DFT results

1. Au2KAsO4 [I222, orthorhombic]: DFT-HSE06 electron band mass 0.50 m0
2. Pb6CdSnSe8 [P2/m]: DFT-HSE06 lattice constant a 7.475 Å, lattice constant b 4.309 Å, c 14.27 Å, density ρ 7.729 g/cm^3, ⟨d_NN⟩ 2.991 Å, cell angle beta (conventional cell) 100.1 °
3. ReMo2S4Se2 [Cm, monoclinic]: r2SCAN+D3(BJ) distance from molybdenum to the closest atom in its first coordination shell 2.381 Å, distance from Mo to its farthest first-shell neighbor 2.531 Å
4. In3Ba [Pm-3m, cubic]: WC ΔE_f -0.34 eV/atom
5. Cu2TlCsBr4 [I222, orthorhombic]: DFT-PBEsol electron band mass 4.56 m0
6. FeCrNa6Si2C2O14 [Pm, monoclinic]: MGGAC (remark: not the ground state) net magnetic moment μ 0.31 μB per atom
7. Co5USi3 [P4/mmm, tetragonal]: DFT-PBEsol (remark: doubtful) N(E) within ~0.2 eV of E_F 1.870 states/eV per atom, electron spin polarization in an energy window around E_F -1.39 %
8. MgCdTe2 [P-3m1]: MACE-MPA-0 (machine-learned potential) bulk modulus B_0 49 GPa
9. TiHfO4 [P4/nmm, tetragonal], with the lattice vectors of HfZrO4: DFT-PBEsol electron band mass 1.29 m0
10. Hg8AuAg3Ti4 [I4/mmm, tetragonal]: MACE-MPA-0 (machine-learned potential) ΔE_f 0.07 eV/atom
11. Cd3S2Te [Cm, monoclinic], ordered variant in Cm: B1WC computed E_g 1.36 eV
12. NbSe2 [P6_3/mmc, hexagonal]: optB88-vdW N(E) within ~0.4 eV of E_F 0.648 states/eV per atom
13. GeSnTe2 [P4/mmm, tetragonal]: PET-OMat-S (machine-learned potential) G_VRH 23.68 GPa, aggregate Young's modulus Y (VRH) 59.85 GPa, C11 72.27 GPa, C12 48.32 GPa, C13 5.71 GPa, C33 116.0 GPa
14. FeSmSi [P4/nmm, tetragonal]: PET-OMat-S (machine-learned potential) ΔE_f -0.60 eV/atom
15. Al2Ga3P4As [R3m, rhombohedral], biaxial ε_∥ = +1%, (0001) plane: DFT-HSE06 V/N 21.2 Å^3/atom
16. Ge2STe [I-42d, tetragonal]: DFT-r2SCAN N(E) within ~0.2 eV of E_F 0.369 states/eV per atom